DFT results

A Cr_In center in bixbyite indium(III) oxide (Ia-3) (most stable geometry for each charge state) was studied in HSE06 hybrid DFT (remark: the supercell may bias an open shell's anisotropy; not checked against measurements), where its min eig(Pij), elastic dipole tensor, q = +2, EF − E_VBM = 0 (positive for expansion) equals -8.3 eV, its elastic dipole tensor, middle principal component, q = +2, EF at VBM, positive if the defect expands the lattice equals -7.7 eV and its maximum principal elastic dipole, charge +2, EF − E_VBM = 0 (positive for expansion) equals -5.4 eV.